First-principles data

Within r2SCAN+rVV10, Rb2YPaSe4 (P2/m) is found to have an Y-4d N(EF) per eV per Y atom of 0.32, a Pa-6d N(EF) per eV per Pa atom of 0.71, a Pa-5f N(EF) per eV per Pa atom of 2.05 and a Se-4p N(EF) per eV per Se atom of 0.035. NiPt₃ (Pmmm) was studied in DFT (r2SCAN), where its shear modulus equals 73.2 GPa, its Young modulus equals 200 GPa, its Poisson ratio equals 0.37, its crystallographic density Dx equals 18.6 g/cm3, its bulk modulus −V(∂P/∂V) equals 250 GPa and its universal anisotropy index A^U equals 1.7. C₄H₄BrKN₂O₃ (P2₁/c) was studied in r2SCAN+rVV10, where its formation enthalpy equals -0.78 eV/atom. Within DFT (r2SCAN), RhZnGa₄ (I4/mcm) is found to have a formation enthalpy of -0.28 eV/atom. NiPtZn2 (P4/mmm) was studied in DFT (r2SCAN), where its reflectivity at 450 nm equals 54 %, its reflectivity at 550 nm equals 58 %, its reflectivity at 633 nm equals 61 % and its reflectivity at 650 nm equals 62 %. Within r2SCAN+U+rVV10 shifted to the HSE06 gap, Rb2WI6 (I4/m) is found to have a computed absorption onset energy minus bandgap of 0.00 eV, a photon energy at which the direct absorption coefficient reaches 10 μm⁻¹ of 1.18 eV, an α_direct at λ = 589 nm of 1.1 per μm and a theoretical maximum power conversion efficiency of a 0.5 μm thick solar cell from direct absorption of 29.6 %. Within DFT (r2SCAN), HfRu₄Ga₃ (Pmmm) is found to have an unscreened Drude plasma energy of 4.91 eV, a minimum Drude plasma frequency over polarization directions of 3.87 eV, a first (lowest) plasmon energy of 19.46 eV, a solar absorptance of an opaque sample of 47 %, a daylight transmission at 10 nm thickness of 33 % and a hyperbolic window width of 0.00 eV. Zr2N (P42/mnm) was studied in DFT (r2SCAN), where its N(EF) equals 0.43 per eV per atom.